DFT results

At the r2SCAN+rVV10 level, ottemannite S3Sn2 in Pnma shows a total magnetic moment per atom of 0.00 μB/atom. At the DFT (PBE) level, AsHgInTe in R3m shows a total magnetic moment per atom of 0.00 μB/atom. According to DFT (r2SCAN), Ca3Cu2Si2 in R-3m has a total magnetic moment per atom of 0.00 μB/atom. At the r2SCAN+U level, Bi2Mn12O25 in I4/m (remark: the magnetic order is undecided) shows a total magnetic moment per atom of 1.03 μB/atom. According to DFT (r2SCAN), Cu2Zn in Immm has a total magnetic moment per atom of 0.00 μB/atom. At the DFT (PBE) level, InIrLa3 in Pm-3m shows a total magnetic moment per atom of 0.00 μB/atom. At the DFT (r2SCAN) level, InLaNi2 in Pmma shows a total magnetic moment per atom of 0.00 μB/atom. According to r2SCAN+rVV10, IrPtSrY2 in Pmmn has a total magnetic moment per atom of 0.00 μB/atom.